DFT results

Mo (Im-3m), step along [-111] on the (211) surface, unreconstructed, one layer high, from the vicinal (523) surface with terraces 11.1 Å wide; PBEsol (remark: the same calculation in r2SCAN+rVV10 missed its lab check); step formation energy per period: 181 meV; step formation energy per length: 67.0 meV/Å
AlRu (Pm-3m), step along [010] on the Al-ended (100) surface, unreconstructed, one layer high, from the vicinal (201) surface with terraces 6.0 Å wide, lowest-energy edge termination in PBEsol at midway chemical potentials, whose least coordinated atom is Al with 6 neighbours, with 0.5 more Al atoms per period than the crystal and its terraces would have; PBEsol (remark: the same calculation in r2SCAN+rVV10 missed its lab check); step formation energy per period (chemical potentials midway between the pure elements' limits): 973 meV; step formation energy per length (chemical potentials midway between the pure elements' limits): 326.6 meV/Å; step formation energy per period (Ru-rich, at pure Ru's chemical potential): 1280 meV; step formation energy per period (Al-rich, at pure Al's chemical potential): 665 meV
CoSi2, A step (close-packed, with a square microfacet) on the (111) surface, fluorite structure, unreconstructed, terrace ending in a whole Si-Co-Si layer, one layer high, from the vicinal (112) surface with terraces 8.7 Å wide, lowest-energy edge termination in PBEsol at midway chemical potentials, whose least coordinated atom is Si with 5 neighbours, with 1 more Si atom per period than the crystal and its terraces would have; RPBE on rescaled PBEsol geometries (remark: the same calculation in r2SCAN+rVV10 missed its lab check); step formation energy per period (chemical potentials midway between the pure elements' limits): 814 meV; step formation energy per length (chemical potentials midway between the pure elements' limits): 213.9 meV/Å; step formation energy per period (Co-rich, at pure Co's chemical potential): 1132 meV; step formation energy per period (Si-rich, at pure Si's chemical potential): 496 meV
AlNi (Pm-3m), step along [011] on the Al-ended (100) surface, unreconstructed, one layer high, from the vicinal (5 -1 1) surface with terraces 10.1 Å wide, second lowest-energy edge termination in PBEsol at midway chemical potentials, whose least coordinated atom is Al with 6 neighbours, stoichiometric; LDA on rescaled PBEsol geometries (remark: the same calculation in r2SCAN+rVV10 missed its lab check); step formation energy per period: 402 meV; step formation energy per length: 100.2 meV/Å